First-principles data

r²SCAN gives AuTlO₂ (P4mm) an electronic density of states near the Fermi level (within about 0.2 eV) of 0.717 states/eV per atom and a mean carrier speed at the Fermi energy of 3.703 10⁵ m/s.